Calculated properties

A neutral missing selenium atom (V_Se) in a sheet of NbSSe (supercell size: 36 atoms) was studied in GGA-PBEsol, where its computed energy separation between the highest filled and lowest empty states equals 0.000 eV.
Within HSE, tin-site gallium (Ga_Sn) (site 1 of 2) in tin(IV) nitride (Sn3N4) [P31c] (site fraction 1/12) is found to have a computed energy separation between the highest filled and lowest empty states of 0.000 eV and a highest spin moment of any atom of 0.287 μB.
The neutral phosphorus self-interstitial (P_i) in B2PSb [P3m1] (supercell size: 36 atoms) was studied in GGA-PBEsol (remark: doubtful: the moment doesn't fit the electron count, so bands are partly filled on this k-mesh), where its computed energy separation between the highest filled and lowest empty states equals 0.000 eV.
Within HSE06@PBE, a neutral tin-on-germanium antisite defect (Sn_Ge) (site 1 of 3) in ordered Sn0.4Ge0.6Se0.6Te0.4 [Cm] (supercell size: 30 atoms) (remark: doubtful: the step to a band edge, which was taken from another method's bands, may not hold here) is found to have a computed energy separation between the highest filled and lowest empty states of 0.196 eV.
GaIn2N3 [P3m1] was studied in HSE, where its computed energy separation between the highest filled and lowest empty states equals 0.954 eV.
B substituting for Zn (site 3 of 3) in Hg3Zn3S5Se [P3m1] (1 in 9) was studied in HSE06+D3(BJ), where its computed energy separation between the highest filled and lowest empty states equals 0.000 eV.
A neutral Te-on-Se antisite in CdHg2SeTe2 [P3m1] (24-atom cell) was studied in HSEsol, where its computed energy separation between the highest filled and lowest empty states equals 0.132 eV.
A neutral Te-on-In antisite (next to 1 In, 2 Se and 1 Te) in In2Ga2S2TeSe [P31m] (24-atom cell) was studied in PBEsol+D3, where its computed energy separation between the highest filled and lowest empty states equals 0.000 eV.